formula, space group, system, theory, remark, substitution energy [eV]
rhombohedral Ni3C, -, "Mn-for-Ni substitution, 1 in 24", MACE-MPA-0 (machine-learned potential), -, -0.16
Zn2Al5, C2/m, "Sn substituting for Zn, under +1.5% of biaxial strain in the (001) plane ({311} on the underlying cubic axes), 1 in 10", PBE, doubtful, 0.50
MgF2, "Imma, #74", "Cu-for-Mg substitution, 1 in 8", MACE-MPA-0 (machine-learned potential), -, 6.33
Ta2NbN3, "R32, #155", "Hf-for-Ta substitution, 1 in 8", LDA, -, -0.36
HfZrS3Te, "P3m1, #156", "vanadium-for-Hf substitution, 1 in 4", PET-OMAD-S (machine-learned potential), doubtful: it includes the strain energy of another functional's geometry, 3.15
MoReS2Te2, "Imm2, #44", "As-for-S substitution (next to 2 Mo and 1 Re), 1 in 8", revTPSS, doubtful: it includes the strain energy of another functional's geometry, 1.29
Ba2ZrTiO6, "Amm2, #38", "Ga-for-Ti substitution, 1 in 4", PBE, -, 5.98
GeSiO4, "C222_1, #20", "Fe-for-Si substitution, 1 in 4", r2SCAN, doubtful: it includes the strain energy of another functional's geometry, 6.23
NbMoAs2, "P-3m1, #164", "Ge-for-As substitution (site 2 of 2), 1 in 16", PBEsol, -, 0.38
Hf3WAl2C2, P3m1, "P substituting for C (next to 3 Hf and 3 W), 1 in 8", r2SCAN+rVV10, doubtful: it includes the strain energy of another functional's geometry, 0.99
C40 MoSi2, -, "Sb-for-Si substitution, 1 in 18", PET-OMat-S (machine-learned potential), -, 2.58
Ge3SiO8, R-3, "Al substituting for Ge, 1 in 6", PBEsol, -, -2.20
GeSiC2, "P-4m2, #115", "Bi-for-Ge substitution, 1 in 8", PBE, -, 4.40
VSi2, P3112, "Bi substituting for Si, 1 in 18", r2SCAN+SOC, doubtful: it includes the strain energy of another functional's geometry, 3.97
VMoSTe3, "P3m1, #156", "As-for-Te substitution (site 2 of 3), 1 in 12", r2SCAN, doubtful: it includes the strain energy of another functional's geometry, 0.75
Mg2Pd3O8, "P6_3mc, #186", "Ir-for-Pd substitution, 1 in 6", PBEsol, -, -0.84